Task: estimate the PBE result for a (112̄0) slab of CaZrBi₂ (space group R3̄m) (slab thickness = 8.6 Å).
Answer: electron affinity χ 3.82 eV

Task: estimate the HSE06 result for the (001) surface of CsGaS2-mC16 (space group C2/c) (8.3 Å film).
Answer: electron affinity χ 2.32 eV

Task: estimate the r2SCAN+D4 result for a (1 1 0) slab of stishovite (silica) (space group P4₂/mnm) (slab thickness = 14.8 Å).
Answer: electron affinity χ 3.54 eV
Measurements on SiO2 (phase not stated) find an electron affinity of 0.9 eV.

Task: estimate the HSE06@PBE result for a (1 1 1) slab of antifluorite rubidium sulfide (space group Fm3̄m) (slab thickness = 13.6 Å).
Answer: electron affinity χ 0.98 eV

Q: What does r2SCAN give for the (11-20) surface of PdHfO3 (space group R-3) (8.2 Å film) (remark: doubtful: the cells may differ in a second way, such as a distortion that only some of them made, so their differences needn't come from the stated change)?
A: The electron affinity χ is 5.25 eV.

Task: estimate the r2SCAN result for a neutral Sb-on-Y antisite defect in a sheet of GeYSbTe₄ (supercell size: 28 atoms) (remark: doubtful).
Answer: electron affinity χ 3.93 eV

Q: What does LAK give for a (110)-oriented slab of yttrium disilicate (Y₂Si₂O₇) (thickness of about 11 Å, with substitution of the outermost O by Se)?
A: The electron affinity χ is 2.45 eV.

Q: What does HSEsol give for a (112̄0) slab of In₄AlAs₂Sb₃ (space group R3m) (slab thickness = 6.8 Å)?
A: The electron affinity χ is 4.37 eV.

Q: What does r2SCAN give for a (0 0 1) slab of rutile (titanium dioxide) (slab thickness = 5.9 Å)?
A: The electron affinity χ is 4.05 eV.
As measured, TiO2 (rutile, P42/mnm) has an electron affinity of 3.9 eV (approximate).

Q: What does r2SCAN give for the (010) surface of In3GaAs2Sb2 (space group Cm) (4.4 Å film)?
A: The electron affinity χ is 3.65 eV.

Q: What does HSE06@PBE give for a (0 1 0) slab of indium(I) iodide (InI) (space group Cmcm) (slab thickness = 6.2 Å)?
A: The electron affinity χ is 2.46 eV.

Q: What does PW91 give for a (110)-oriented slab of barium telluride (BaTe) (thickness of about 10 Å, with substitution of the outermost Ba by Pb)?
A: The electron affinity χ is 4.46 eV.

Q: What does PBEsol give for a (1 1 1) slab of alpha-germanium (film thickness: 9.8 Å, termination: H)?
A: The electron affinity χ is 4.02 eV.

Task: estimate the PBE result for a (112̄0) slab of Cd₂Zn₃S₃Se₂ (space group R3m) (slab thickness = 3.9 Å).
Answer: electron affinity χ 3.43 eV

Q: What does revTPSS give for a (1 1 0) slab of zinc-blende indium phosphide (space group F4̄3m) (slab thickness = 6.3 Å)?
A: The electron affinity χ is 4.53 eV.
Measurements on it find an electron affinity of 4.38 eV (single crystal, (110) face, photoelectric threshold minus gap).

Task: estimate the PBE result for the (001) surface of HfZrO4 (space group P21/c) (10.7 Å film).
Answer: electron affinity χ 2.94 eV